Task: estimate the r2SCAN meta-GGA result for Pb3Sn3Se2Te4 in C2/m (remark: without LO-TO splitting).
Answer: highest phonon wavenumber at q = 0 (without LO–TO splitting) 125 cm^-1

Task: estimate the PET-OMat-S (machine-learned potential) result for YAgSe2 in P2_12_12_1.
Answer: cell volume per atom 25.1 Å³/atom